DFT results

PW6B95-D3(BJ)//ωB97X-D3(BJ) gives the gas-phase oxidative addition RhCp + HI → RhHCpI (remark: the same calculation in ωB97M-V missed its lab check on transition metals' reaction enthalpies) a reaction enthalpy at 298 K of -218.9 kJ/mol.